compound & space group & theory & electronic DOS at the Fermi energy [per eV per atom] \\
\hline
RuIr6Ga & P4/mmm & r²SCAN & 0.56 \\
Mo3Pt2N & P4_132, #213 & r²SCAN & 0.22 \\
Mg17CuZn11 & Cm, #8 & r²SCAN & 0.32 \\
NbMnGa2 & P4/mmm, #123 & r²SCAN & 0.29 \\
Y2PdPt4Al3 & P-4m2 & r²SCAN & 0.37 \\
Sr2Cu4GeSb3 & P-4m2, #115 & r²SCAN & 0.28 \\
Mg14GaAl & P-6m2, #187 & r²SCAN & 0.37 \\
NbV2Sn & P4/mmm, #123 & r²SCAN & 0.76 \\
Y2Pd3Au3 & R32, #155 & r²SCAN & 0.50 \\
Ta4Ir5Al & Pmmm, #47 & r²SCAN & 0.62 \\
PdGe & P63/mmc & r²SCAN & 0.39 \\
Ba6MgZn5 & Cmmm, #65 & r²SCAN & 0.74 \\
Li3PaU2S6 & C2/m, #12 & r²SCAN & 0.25 \\
CrRuZn & I4mm, #107 & r²SCAN & 0.33 \\
Y4Sc3 & R-3, #148 & r²SCAN & 1.26 \\
LaHfPd4Al2 & P-6m2, #187 & r²SCAN & 0.68 \\
Ba4PtCu & P2/m, #10 & r²SCAN+rVV10 & 0.78 \\
Fe2Bi3 & R-3c, #167 & r²SCAN & 0.55 \\
Nb4CoRh5 & P-1, #2 & r²SCAN & 0.72 \\
Sr2Pt4Al3 & Cmce, #64 & r²SCAN & 0.37 \\
Sr2BiMgO6 & P2_1/c, #14 & r²SCAN & 0.59 \\
MgPt3 & I4/mmm, #139 & r²SCAN & 0.75 \\
Y2Mn2Cu15 & R-3m, #166 & r²SCAN & 0.44 \\
LaYSb2 & R-3m, #166 & r²SCAN+rVV10 & 0.10 \\
ScMn4Al8 & I4/mmm, #139 & r²SCAN & 0.28 \\
Ta3VMn4 & P4/mmm, #123 & r²SCAN & 0.39 \\
ScMoB4 & P6/mmm, #191 & r²SCAN & 0.31 \\
Sr2PdCu3Ga4 & P-4m2, #115 & r²SCAN & 0.49 \\
YAu2Al3 & P6/mmm, #191 & r²SCAN & 0.25 \\
YMg2Ni9 & R-3m & r²SCAN & 0.66 \\
LaMgCu & Pmma, #51 & r²SCAN & 0.90 \\
YTiGe & P4/nmm & r²SCAN & 0.37 \\